| compound | case | theory | displacement of B from the lattice site in charge state +3 [Å] |
|---|---|---|---|
| argutite (germanium(IV) oxide) | boron substitutional on oxygen | DFT-r2SCAN | 1.75 |